DFT results

LaPd6Si3 in P4/mmm
functional: r2SCAN
net magnetic moment: 0.00 μB/atom

Na2 Nb1 Te5 Ti2 in Pmm2
functional: r2SCAN
net magnetic moment: 0.00 μB/atom

Hf1 In1 S5 Sc1 in I41md
functional: r2SCAN+rVV10
net magnetic moment: 0.00 μB/atom

Al2 O4 V1 in Pmmn
functional: r2SCAN+U
net magnetic moment: 0.00 μB/atom

In2 Sn1 Ti1 in Pmn21
functional: r2SCAN
net magnetic moment: 0.00 μB/atom

B1 Ir3 Sb1 in P-1
functional: r2SCAN+rVV10
net magnetic moment: 0.00 μB/atom

Co12 P7 Pr2 in P-6
functional: r2SCAN
remark: 4f moments left out
net magnetic moment: 0.45 μB/atom

Au1 Lu1 Ru1 Sc1 in P4/nmm
functional: PBEsol
net magnetic moment: 0.00 μB/atom

Cr3 K4 O12 Sr1 in P-3
functional: HSE06
net magnetic moment: 0.00 μB/atom

Ni3GaAs3 in P3m1
functional: r2SCAN+rVV10
net magnetic moment: 0.00 μB/atom

Ga3 Ni6 Ta2 V1 in Cmcm
functional: r2SCAN
net magnetic moment: 0.00 μB/atom

MnFeSi5 in P21/m
functional: r2SCAN
net magnetic moment: 0.00 μB/atom

C1 Ge1 Zn1 in P1
functional: r2SCAN
net magnetic moment: 0.00 μB/atom

CrNbS2 in Pc
functional: r2SCAN+rVV10
net magnetic moment: 0.00 μB/atom

KBaSb in F-43m
functional: r2SCAN
net magnetic moment: 0.00 μB/atom

Cu1 F7 O1 Sn1 in Pc
functional: r2SCAN+rVV10
net magnetic moment: 0.00 μB/atom

B2 Mg4 Sn1 in Amm2
functional: r2SCAN
net magnetic moment: 0.00 μB/atom

Al1 Ge1 N3 Zn1 in P21
functional: r2SCAN
net magnetic moment: 0.00 μB/atom

Hf3 O5 in P63/mmc
functional: r2SCAN
net magnetic moment: 0.00 μB/atom

Be3 Mo2 N6 W1 in P63cm
functional: r2SCAN
net magnetic moment: 0.00 μB/atom

Al3NbO6 in C2/m
functional: r2SCAN
net magnetic moment: 0.00 μB/atom

Fe1 O5 Ru1 Sc1 in P21/c
functional: r2SCAN+U
net magnetic moment: 0.00 μB/atom

O1 Ru1 Zr3 in Cmcm
functional: r2SCAN
net magnetic moment: 0.00 μB/atom

TaF in R-3m
functional: r2SCAN
net magnetic moment: 0.00 μB/atom